First-principles data

Within r²SCAN+U, MnWO3 (R-3) is found to have a Mn-site μ_spin magnitude (incl. SOC) of 4.11 μ_B, a W-site μ_spin magnitude (incl. SOC) of 0.90 μ_B and a total ms (with SOC) of 3.05 μB per formula unit.

C16H18NPS2 (P-1) was studied in r²SCAN+rVV10, where its out-of-plane (⊥ ab) electron effective mass m* equals 7.5 m_0, its electron m* at 12° relative to the a axis equals 12 m_0 and its electron effective mass at 13° from the normal to the ac plane equals 30 m_0.

CrN6H18I7 (C2/m) was studied in r²SCAN+U+rVV10, where its magnetization equals 0.070 T.

Na4CeY3S8 (R-3m) was studied in r²SCAN shifted to the HSE06 gap, where its RI at 589 nm (polarization ⊥ c) equals 2.14 and its refractive index n in the crystallographic c direction at λ = 589 nm equals 2.03.

NiRhAsO6 (P-31c) was studied in r²SCAN+U, where its DOS(EF) equals 0.13 per eV per atom.

K3Fe2Se4 (Pnma) was studied in r²SCAN+rVV10, where its bandgap pressure coefficient αP equals -1.5 meV/GPa, its calculated V(dE_g/dV) equals 0.04 eV, its calculated dE_g^dir/d ln V equals -0.03 eV, its logarithmic volume derivative of the magnetic moment equals 0.09 and its K equals 24.8 GPa.

Sc2RhPt3Si4 (P-4m2) was studied in DFT (r2SCAN), where its B0 equals 180 GPa.

Zr3Bi (P4/mmm) was studied in DFT (r2SCAN), where its number of electrons in occupied 4d states per Zr atom equals 3.2, its band center ε_4d − EF of occupied Zr states equals -1.51 eV, its number of electrons in occupied 6s states per Bi atom equals 1.6, its band center ε_6s − EF of occupied Bi states equals -11.89 eV, its number of electrons in occupied 6p states per Bi atom equals 3.6 and its band center ε_6p − EF of occupied Bi states equals -3.81 eV.

Y3RhAg2 (P-3m1) was studied in DFT (r2SCAN), where its number of electrons in occupied 4d states per Y atom equals 2.1, its band center ε_4d − EF of occupied Y states equals -2.01 eV, its number of electrons in occupied 4d states per Rh atom equals 8.4, its band center ε_4d − EF of occupied Rh states equals -2.24 eV, its number of electrons in occupied 4d states per Ag atom equals 9.7 and its band center ε_4d − EF of occupied Ag states equals -5.36 eV.

Co2NiCuN (P4/mmm) was studied in DFT (r2SCAN), where its net magnetic moment μ equals 0.7 μB per atom.

Within r²SCAN+rVV10, CsY2InSe4 (P-6m2) is found to have an energy above hull (E_hull) of 36 meV/atom, an atomization energy per atom of 4.64 eV/atom and a crystallographic density Dx of 5.14 g/cm3.

C32H26F10N2O4 (P-1) was studied in r²SCAN+SOC, where its valence-band spin splitting Δv equals 0.00 meV, its valence-band spin-splitting strength αv equals 0.00 eV Å, its conduction band spin-splitting energy equals 0.00 meV and its coefficient α of the linear-in-k spin splitting in the conduction band equals 0.00 eV Å.

LaNi9In2 (P4/mbm) was studied in DFT (r2SCAN), where its B0 equals 147 GPa.

Within r²SCAN+rVV10, Cs4SrSn3Br12 (Im-3m) is found to have a minimum tin–bromine bond distance d_min of 2.88 Å, a minimum strontium–bromine bond distance d_min of 2.94 Å and a minimum cesium–bromine bond distance d_min of 4.12 Å.

VFeAl12 (Amm2) was studied in DFT (r2SCAN), where its DOS(EF) equals 0.31 per eV per atom.

Within DFT (r2SCAN), CaSc4O6 (Cmcm) is found to have an imaginary dielectric function ε2 (interband only) at 0.5 eV of 14, an imaginary dielectric function ε2 (interband only) at 0.75 eV of 9.0, an imaginary dielectric function ε2 (interband only) at 1 eV of 9.2, an imaginary dielectric function ε2 (interband only) at 1.25 eV of 6.9, an imaginary dielectric function ε2 (interband only) at 1.5 eV of 5.1 and an imaginary dielectric function ε2 (interband only) at 2 eV of 1.4.